Simulation summary

We ran PBEsol on r²SCAN+rVV10 geometries on a perovskite cell of 8 CaTiO3 units with co-substitution of 4 Ca by Ba and 4 Ti by Zr (space group P1, single quasi-random configuration, relaxed stress-free cell, referred to pseudocubic axes a ≤ b ≤ c) (remark: not checked against measurements) and found that its a-axis Born effective charge averaged over the Ca atoms is 2.56 e, its average Born effective charge of Ca along the b axis is 2.58 e, its average Born effective charge of Ca along the c axis is 2.51 e, its a-axis Born effective charge averaged over the Ba atoms is 2.69 e, its average Born effective charge of Ba along the b axis is 2.71 e and its average Born effective charge of Ba along the c axis is 2.84 e.